Q: What does r²SCAN+rVV10 give for rhombohedral Mo₂PbTl₂O₈ (R3̄m, rhombohedral)?
A: The magnetic moment is 0.0 μB/atom.